First-principles data

When an O atom (bonded to 1 In, 1 Ga and 1 Zn; 3.24 Å from the defect) at an O vacancy (charge 0; the missing O was bonded to 2 In and 1 Ga; nearest metals Ga at 1.4 Å, In at 1.7 Å, In at 2.3 Å, Ga at 3.3 Å and Zn at 3.8 Å) in amorphous InGaZnO4 of low density (4.75 g/cm³) is calculated with HSE06 on r2SCAN geometries (remark: such values missed their lab check; a learned potential made the glass), the ¹⁷O quadrupolar coupling constant C_Q is 4.65 MHz.